Computed values

r²SCAN + Boltzmann transport with a constant mean free path predicts that C15 YRh2 (at the r2SCAN equilibrium geometry) (remark: not checked against measurements) has a [ρ(B) − ρ(0)]/ρ(0) (orbital, B ⊥ J, mean of three axes, Bλ = 100 T nm) of 2.6 %, a [ρ(B) − ρ(0)]/ρ(0) (orbital, B ⊥ J, mean of three axes, Bλ = 1000 T nm) of 64 %, a longitudinal orbital MR ratio [ρ(B) − ρ(0)]/ρ(0) at Bℓ = 100 T nm, three-axis mean of 0.75 % and a longitudinal orbital MR ratio [ρ(B) − ρ(0)]/ρ(0) at Bℓ = 1000 T nm, three-axis mean of 13 %.
r²SCAN + Boltzmann transport with a constant mean free path gives θ-CuGa2 (at the r2SCAN equilibrium geometry) (remark: not checked against measurements) a [ρ(B) − ρ(0)]/ρ(0) (orbital, B ⊥ J, mean of three axes, Bλ = 100 T nm) of 0.84 %, a [ρ(B) − ρ(0)]/ρ(0) (orbital, B ⊥ J, mean of three axes, Bλ = 1000 T nm) of 32 %, a longitudinal orbital MR ratio [ρ(B) − ρ(0)]/ρ(0) at Bℓ = 100 T nm, three-axis mean of 0.31 % and a longitudinal orbital MR ratio [ρ(B) − ρ(0)]/ρ(0) at Bℓ = 1000 T nm, three-axis mean of 11 %.
HSE06 + Boltzmann transport with a constant mean free path predicts that hexagonal tungsten carbide [P-6m2] (at the r2SCAN equilibrium geometry) (remark: not checked against measurements) has a [ρ(B) − ρ(0)]/ρ(0) (orbital, B ⊥ J, mean of three axes, Bλ = 100 T nm) of 0.68 %, a [ρ(B) − ρ(0)]/ρ(0) (orbital, B ⊥ J, mean of three axes, Bλ = 1000 T nm) of 41 %, a longitudinal orbital MR ratio [ρ(B) − ρ(0)]/ρ(0) at Bℓ = 100 T nm, three-axis mean of 0.030 % and a longitudinal orbital MR ratio [ρ(B) − ρ(0)]/ρ(0) at Bℓ = 1000 T nm, three-axis mean of 0.75 %.
PBEsol + Boltzmann transport with a constant mean free path gives hexagonal Al1 Mg1 Y1 [P-62m] (at the r2SCAN equilibrium geometry) (remark: not checked against measurements) a [ρ(B) − ρ(0)]/ρ(0) (orbital, B ⊥ J, mean of three axes, Bλ = 100 T nm) of 2.4 %, a [ρ(B) − ρ(0)]/ρ(0) (orbital, B ⊥ J, mean of three axes, Bλ = 1000 T nm) of 110 %, a longitudinal orbital MR ratio [ρ(B) − ρ(0)]/ρ(0) at Bℓ = 100 T nm, three-axis mean of 0.61 % and a longitudinal orbital MR ratio [ρ(B) − ρ(0)]/ρ(0) at Bℓ = 1000 T nm, three-axis mean of 10 %.
r²SCAN + SOC + Boltzmann transport with a constant mean free path gives hexagonal Ag1 Lu1 Sn1 [P63mc] (at the r2SCAN equilibrium geometry) (remark: not checked against measurements) a [ρ(B) − ρ(0)]/ρ(0) (orbital, B ⊥ J, mean of three axes, Bλ = 100 T nm) of 0.99 %, a [ρ(B) − ρ(0)]/ρ(0) (orbital, B ⊥ J, mean of three axes, Bλ = 1000 T nm) of 67 %, a longitudinal orbital MR ratio [ρ(B) − ρ(0)]/ρ(0) at Bℓ = 100 T nm, three-axis mean of 0.14 % and a longitudinal orbital MR ratio [ρ(B) − ρ(0)]/ρ(0) at Bℓ = 1000 T nm, three-axis mean of 4.9 %.
LAK + Boltzmann transport with a constant mean free path gives hexagonal As7 Ni12 Y2 [P-6] (at the r2SCAN equilibrium geometry) (remark: not checked against measurements) a [ρ(B) − ρ(0)]/ρ(0) (orbital, B ⊥ J, mean of three axes, Bλ = 100 T nm) of 2.0 %, a [ρ(B) − ρ(0)]/ρ(0) (orbital, B ⊥ J, mean of three axes, Bλ = 1000 T nm) of 73 %, a longitudinal orbital MR ratio [ρ(B) − ρ(0)]/ρ(0) at Bℓ = 100 T nm, three-axis mean of 0.94 % and a longitudinal orbital MR ratio [ρ(B) − ρ(0)]/ρ(0) at Bℓ = 1000 T nm, three-axis mean of 20 %.
HSE06 + Boltzmann transport with a constant mean free path gives monoclinic Cu1 Hf4 Si4 [C2/m] (r2SCAN-relaxed structure, b < c < a) (remark: not checked against measurements) a [ρ(B) − ρ(0)]/ρ(0) (orbital, B ⊥ J, mean of three axes, Bλ = 100 T nm) of 1.4 %, a [ρ(B) − ρ(0)]/ρ(0) (orbital, B ⊥ J, mean of three axes, Bλ = 1000 T nm) of 43 %, a longitudinal orbital MR ratio [ρ(B) − ρ(0)]/ρ(0) at Bℓ = 100 T nm, three-axis mean of 0.88 % and a longitudinal orbital MR ratio [ρ(B) − ρ(0)]/ρ(0) at Bℓ = 1000 T nm, three-axis mean of 24 %.
PBEsol + Boltzmann transport with a constant mean free path predicts that tetragonal I1 Pd1 Te1 [P42/mmc] (at the r2SCAN equilibrium geometry) (remark: not checked against measurements; without dispersion, so weakly bound layers or chains may lie too far apart) has a [ρ(B) − ρ(0)]/ρ(0) (orbital, B ⊥ J, mean of three axes, Bλ = 100 T nm) of 1.1 %, a [ρ(B) − ρ(0)]/ρ(0) (orbital, B ⊥ J, mean of three axes, Bλ = 1000 T nm) of 47 %, a longitudinal orbital MR ratio [ρ(B) − ρ(0)]/ρ(0) at Bℓ = 100 T nm, three-axis mean of 0.57 % and a longitudinal orbital MR ratio [ρ(B) − ρ(0)]/ρ(0) at Bℓ = 1000 T nm, three-axis mean of 13 %.